Task: estimate the r²SCAN result for monoclinic Co$_2$Pt$_3$Ni$_4$ in C2/m.
Answer: electronic density of states near the Fermi level (within about 0.2 eV) 0.829 states/eV per atom, spin polarization near the Fermi level -69.04 % and max. atomic spin moment m$_s$ 2.121 Bohr magnetons

Task: estimate the HSE06 result for the (11$\bar{2}$0) surface of hexagonal BaPdP in P$\bar{6}$m2 (thickness t = 8.3 Å).
Answer: electronic density of states near the Fermi level (within about 0.2 eV) 0.248 states/eV per atom

Task: estimate the LDA result for the (110) surface of orthorhombic YZr$_2$Ga in Cmcm (thickness t = 12.5 Å).
Answer: electronic density of states near the Fermi level (within about 0.2 eV) 1.204 states/eV per atom

Q: What does PBEsol give for orthorhombic LaPtGa$_2$Al in Imm2?
A: The electronic density of states near the Fermi level (within about 0.2 eV) is 0.481 states/eV per atom, the Hill-averaged shear modulus G$_H$ is 44.27 GPa, the E$_{Hill}$ is 115.7 GPa, the Poisson's ratio (Hill) is 0.307, the longitudinal wave speed c$_L$ in a polycrystal is 4.333 km s⁻¹ and the v$_t$ (polycrystal) is 2.287 km s⁻¹.

Q: What does HSE06 give for the (001) surface of cubic Mn$_4$GeS$_8$ in F$\bar{4}$3m (thickness t = 13.9 Å)?
A: The electronic density of states near the Fermi level (within about 0.2 eV) is 0.290 states/eV per atom, the spin polarization near the Fermi level is 91.06 % and the max. atomic spin moment m$_s$ is 4.068 Bohr magnetons.

Task: estimate the MS-PBEl result for the (100) surface of tetragonal LaPdZnGe$_2$ in I$\bar{4}$m2 (thickness t = 6.3 Å) (remark: doubtful: the cell's symmetry or starting geometry may have kept it from a lower structure).
Answer: electronic density of states near the Fermi level (within about 0.2 eV) 0.552 states/eV per atom

Task: estimate the r²SCAN result for orthorhombic Pd$_4$Ge in Cmmm.
Answer: electronic density of states near the Fermi level (within about 0.2 eV) 0.396 states/eV per atom

Task: estimate the MS-B86bl result for the (11$\bar{2}$0) surface of rhombohedral Au$_2$SnSb$_2$ in R$\bar{3}$m (thickness t = 8.2 Å) (remark: doubtful).
Answer: electronic density of states near the Fermi level (within about 0.2 eV) 0.379 states/eV per atom

Task: estimate the PBEsol result for the (100) surface of tetragonal Ce$_2$Pd$_2$In in P4/mbm (thickness t = 3.8 Å).
Answer: electronic density of states near the Fermi level (within about 0.2 eV) 3.730 states/eV per atom and max. atomic spin moment m$_s$ 0.993 Bohr magnetons

Task: estimate the SG4 result for the (110) surface of tetragonal Co$_4$NiAl$_5$ in P4/mmm (thickness t = 8.0 Å).
Answer: electronic density of states near the Fermi level (within about 0.2 eV) 0.644 states/eV per atom

Task: estimate the r2SCAN+SOC result for the (110) surface of Ti2MoAu in P4/mmm (4.5 Å film).
Answer: electronic density of states near the Fermi level (within about 0.2 eV) 0.852 states/eV per atom

Task: estimate the HSEsol result for the (110) surface of tetragonal ZrTiPd$_2$ in P4/mmm (thickness t = 10.8 Å).
Answer: electronic density of states near the Fermi level (within about 0.2 eV) 0.728 states/eV per atom

Task: estimate the LDA result for hexagonal Ru$_5$Ir in P$\bar{6}$2m.
Answer: electronic density of states near the Fermi level (within about 0.2 eV) 0.767 states/eV per atom

Q: What does r²SCAN give for the (110) surface of LaScAl2 in P4/mmm (12.5 Å film)?
A: The electronic density of states near the Fermi level (within about 0.2 eV) is 0.654 states/eV per atom.

Q: What does SOGGA give for the (110) surface of tetragonal BaCaZn in P4/mmm (thickness t = 10.9 Å)?
A: The electronic density of states near the Fermi level (within about 0.2 eV) is 1.141 states/eV per atom.

Q: What does BEEF-vdW give for the (11-20) surface of Ti2CAs in R-3m (7.9 Å film)?
A: The electronic density of states near the Fermi level (within about 0.2 eV) is 0.404 states/eV per atom.